First-principles data

SiN2 in Pa-3, Al-on-Si substitution (AlSi), 1 in 8; r²SCAN; lattice constant a: 4.468 Å; mean distance from the doped site to its 6 nearest neighbours: 1.965 Å; change in volume per atom: 1.863 %
MoNi2Si2 in P4/mbm, Zn-on-Si substitution (ZnSi), 1 in 12; r²SCAN; lattice constant a: 6.757 Å; lattice constant c: 2.605 Å; mean distance from the doped site to its 11 nearest neighbours: 2.533 Å; change in volume per atom: 0.522 %
SiO2 in P6322; r²SCAN; lattice constant a: 5.048 Å; lattice constant c: 8.567 Å [measured: a = 5.01 Å (β-tridymite (intermediate))]
AgAlTe2 in I-42d, Ru substituting for Al, 1 in 10; r²SCAN; lattice constant a: 6.351 Å; lattice constant c: 12.12 Å; mean distance from the doped site to its 4 nearest neighbours: 2.569 Å; change in volume per atom: -0.532 %
CaP3 in C2/m; r²SCAN; lattice constant a: 8.656 Å; lattice constant b: 7.235 Å; lattice constant c: 5.620 Å; density: 2.725 g/cm³; mean distance to the nearest neighbour: 2.367 Å; β of the conventional cell: 112.9 °
K2CdN12 in C2/m; GGA-PBEsol; lattice constant a: 15.15 Å; lattice constant b: 3.757 Å; lattice constant c: 8.947 Å
AuBi2As in R3m, Ge substituting for As, 1 in 7; r²SCAN; lattice constant a: 4.059 Å; lattice constant c: 22.16 Å; mean distance from the doped site to its 6 nearest neighbours: 2.985 Å; change in volume per atom: 0.070 %
CrV2S4 in P-1, Zr-on-vanadium substitution (Zr_{V}), 1 in 8; GGA-PBEsol; lattice constant a: 3.210 Å; lattice constant b: 5.823 Å; lattice constant c: 6.368 Å; mean distance from the doped site to its 9 nearest neighbours: 2.646 Å; change in volume per atom: 3.531 %
SnSiGe2 in Pmc2_1, In-on-Sn substitution (InSn) (site 2 of 2), 1 in 8; r²SCAN; lattice constant a: 4.087 Å; lattice constant b: 8.275 Å; lattice constant c: 11.72 Å; mean distance from the doped site to its 4 nearest neighbours: 2.581 Å; change in volume per atom: -0.138 %
ErNi4Cd in F-43m; GGA-PBEsol; lattice constant a: 6.904 Å
cesium hexachlororuthenate(IV) (Cs2RuCl6) in Fm-3m; r²SCAN; lattice constant a: 10.28 Å; density: 3.542 g/cm³; mean distance to the nearest neighbour: 2.631 Å; shortest distance between two atoms: 2.342 Å
Ta4AlSi in I422, Mo-on-Ta substitution (MoTa), 1 in 16; r²SCAN; lattice constant a: 6.237 Å; lattice constant c: 5.062 Å; mean distance from the doped site to its 15 nearest neighbours: 3.035 Å; change in volume per atom: -0.610 %
CaYO4 in Cm; r²SCAN; lattice constant a: 6.659 Å; lattice constant b: 3.779 Å; lattice constant c: 6.466 Å; density: 3.966 g/cm³; mean distance to the nearest neighbour: 1.926 Å; β of the conventional cell: 96.81 °
stannite Cu2HgGeS4 in I-42m, Te-on-Ge substitution (TeGe), 1 in 4; r²SCAN; lattice constant a: 5.515 Å; lattice constant c: 10.78 Å; mean distance from the doped site to its 4 nearest neighbours: 2.588 Å; change in volume per atom: 2.984 %
PuCl3 in P63/m, Ca substituting for Pu, 1 in 6; GGA-PBEsol; lattice constant a: 7.295 Å; lattice constant c: 4.128 Å; mean distance from the doped site to its 9 nearest neighbours: 2.881 Å; change in volume per atom: -0.454 %
β-KP2SbSe6, Sr-on-K substitution (SrK), 1 in 4; r²SCAN; lattice constant a: 7.023 Å; lattice constant b: 8.073 Å; lattice constant c: 10.06 Å; mean distance from the doped site to its 13 nearest neighbours: 3.581 Å; change in volume per atom: -1.449 %
Ti2TaGe2 in P4/mbm; r²SCAN; lattice constant a: 6.800 Å; lattice constant c: 3.463 Å; density: 8.751 g/cm³; mean distance to the nearest neighbour: 2.572 Å; mean distance from Ti to its 6 nearest neighbours: 2.657 Å
Ge5Si3 in P-4m2, In-on-Ge substitution (InGe) (site 3 of 3), 1 in 20; r²SCAN; lattice constant a: 3.947 Å; lattice constant c: 11.31 Å; mean distance from the doped site to its 4 nearest neighbours: 2.576 Å; change in volume per atom: 1.426 %
Ba3NiO4 in R-3c, F-on-O substitution (FO) (next to 6 Ba), 1 in 16; r²SCAN; lattice constant a: 7.824 Å; lattice constant c: 16.67 Å; mean distance from the doped site to its 6 nearest neighbours: 2.824 Å; change in volume per atom: -0.129 %
CdSnPAs in P1, Se-on-P substitution (SeP), 1 in 10; r²SCAN; lattice constant a: 6.050 Å; lattice constant b: 6.064 Å; lattice constant c: 7.313 Å; mean distance from the doped site to its 4 nearest neighbours: 2.736 Å; change in volume per atom: 1.483 %
BaPt2Ga2, film, in (100) orientation,, about 9 Å thick; GGA-PBEsol; lattice constant a: 4.444 Å; lattice constant b: 10.35 Å; mean distance to the nearest neighbour: 2.642 Å; height between the outermost atoms: 6.957 Å
Mg3Zr2 in R-3m, Ti-on-Zr substitution (TiZr), 1 in 14; r²SCAN; lattice constant a: 3.214 Å; lattice constant c: 38.72 Å; mean distance from the doped site to its 12 nearest neighbours: 3.137 Å; change in volume per atom: -1.029 %
BaInGa2Ge in C2, Sn-on-Ge substitution (SnGe), 1 in 5; r²SCAN; lattice constant a: 6.848 Å; lattice constant b: 10.67 Å; lattice constant c: 4.804 Å; mean distance from the doped site to its 5 nearest neighbours: 2.877 Å; change in volume per atom: 1.849 %
Ta2PdS6 in C2/m, Ge-on-S substitution (GeS) (site 3 of 3), 1 in 18; r²SCAN+D3(BJ); lattice constant a: 11.80 Å; lattice constant b: 3.241 Å; lattice constant c: 10.08 Å; mean distance from the doped site to its 3 nearest neighbours: 2.558 Å; change in volume per atom: 0.514 %